Compound  Symmetry  System  Method  Remark  Result  expt.
Ir4FeRu4  I4/mmm, #139  -  r²SCAN  -  lattice constant a 8.066 Å; lattice constant c 3.792 Å; density 16.54 g/cm³; mean distance to the nearest neighbour 2.647 Å; shortest distance between two atoms 2.613 Å  -
Zr4CN  I4_1md, #109  -  PET-OMat-S (machine-learned potential)  -  elastic constant C44 90.27 GPa; Poisson's ratio (Hill average) 0.277; longitudinal speed of sound in a polycrystal 6.501 km/s; transverse speed of sound in a polycrystal 3.612 km/s; elastic Debye temperature 468.9 K  -
Ga2InAs3  C2, #5  -  HSE  -  calculated band gap 0.9 eV  -
TiCuAl2  R-3m  (11-20) surface, 7.1 Å film  PET-OMAD-S (machine-learned potential)  -  surface energy 1.4 J/m²  -
Mo6WNb2  C2/m, #12  -  HSE03  -  calculated band gap 0.0 eV  -
(11-20)-oriented ordered Ba0.5Sr0.5O surface  P-6m2, #187  9.1 Å film  HSE  -  calculated band gap 1.7 eV  -
Ca4OCl6  P63mc  F substituting for O, 1 in 4  GGA-PBEsol  doubtful: the moment doesn't fit the electron count, so bands are partly filled on this k-mesh  net spin moment of the cell 0.889 μB; largest spin moment on one atom 0.072 μB  -
(3 1 1)-oriented alpha-calcium fluoride surface  -  9.8 Å film  DFT-LDA  -  ionization potential 7.8 eV  CaF2 (Fm-3m): ionisation energy 11.96 eV (printed as work function, Fermi energy plus half the gap)
MnGeSe4  P2/m  sheet, 2 layers  DFT-LDA  -  density of states within about 0.2 eV of the Fermi level 0.344 states/eV per atom; spin polarisation near the Fermi level -19.01 %; largest spin moment on one atom 2.668 μB  -
Ir5Y2P2  P4/mmm, #123  neutral Ir vacancy defect (v(Ir)) (12-fold site), 36-atom cell, from the pure elements  PET-OMat-S (machine-learned potential)  -  defect formation energy 1.7 eV  -
InB3P2As2  Amm2, #38  -  r²SCAN+D4  -  energy of formation 0.1 eV per atom  -
Co2Fe4Mn  R3m, #160  -  r²SCAN  -  energy of formation 0.1 eV per atom  -
(0 0 1)-oriented FeSc4Te surface  C2/c, #15  10.1 Å film  HSE  -  work function 3.3 eV  -
Nb4Hf3C2N5  Cm, #8  neutral Hf vacancy defect (v(Hf)) (site 2 of 3), 42-atom cell, from the pure elements  rev-vdW-DF2  doubtful: it includes the strain energy of another functional's geometry  defect formation energy 3.7 eV  -
Bi2ScSbSe6  Cm, #8  2D sheet, 1 layer  r²SCAN  doubtful  electron affinity 4.7 eV  -
Zr5Sb3Se  P6_3/mcm, #193  S dopant on a Se site (S(Se)), 1 in 4  r²SCAN+rVV10+SOC  doubtful: it includes the strain energy of another functional's geometry  substitution energy -1.1 eV  -
(11-20)-oriented BiMnCsCl6 surface  P312, #149  6.8 Å film  GGA-PBEsol  -  ionization potential 6.3 eV  -
Ba2NiBiO6  Fm-3m  Mn substituting for Ni, 1 in 4  r²SCAN  -  substitution energy -3.8 eV  -
CoLa  P6_3/mmc, #194  neutral Co on the La site (Co(La)), 32-atom cell  GGA-PBEsol  -  largest shift of a host atom 1.486 Å  -
(11-20)-oriented ZnCdBeTe3 surface  P3m1, #156  4.3 Å film  mBEEF  doubtful: it includes the strain energy of another functional's geometry  surface energy 0.2 J/m²  -
Sc4CN  C2/m, #12  -  GGA-PBEsol  -  bulk modulus 97 GPa  -
Ga4Mg2Ca3  C2/m, #12  -  MACE-MPA-0 (machine-learned potential)  -  energy of formation -0.4 eV per atom  -
(1 0 0)-oriented Sn2Ag2La surface  I4/mmm, #139  9.0 Å film  GGA-PBEsol  -  surface energy 1.1 J/m²  -
(1 1 0)-oriented AlZnPdTi surface  F-43m, #216  10.9 Å film  r²SCAN+SOC  -  density of states within about 0.2 eV of the Fermi level 0.356 states/eV per atom  -